BaZnO₂ (space group P3₁21) was studied in G₀W₀@r²SCAN (with r²SCAN's spin-orbit coupling added), where its calculated G0W0+SOC direct band gap equals 4.40 eV and its calculated G₀W₀+SOC gap difference E_g(direct) − E_g(fundamental) equals 0.02 eV. Within G₀W₀@r²SCAN (with r²SCAN's spin-orbit coupling added), thortveitite-type In₂Ge₂O₇ (space group C2/m) is found to have a calculated G0W0+SOC direct band gap of 4.54 eV and a calculated G₀W₀+SOC gap difference E_g(direct) − E_g(fundamental) of 0.00 eV.